| formula | symmetry | case | functional | electron effective mass [m_e] |
|---|---|---|---|---|
| PSF3 | Pmn21 | at 8 GPa | HSE06+D3 | 0.63 |
| K2SiAs2 | Ibam, no. 72 | - | DFT-PBEsol | 0.79 |